| formula | symmetry | theory | 4s-projected electron count per As site in the occupied bands | band center ε_4s − E_VBM of occupied As states [eV] | 4p-projected electron count per As site in the occupied bands | band center ε_4p − E_VBM of occupied As states [eV] |
|---|---|---|---|---|---|---|
| As2 Ca1 Mg1 Sr1 | Cmc2_1, No. 36 | r2SCAN+rVV10 | 1.8 | -9.85 | 5.0 | -1.69 |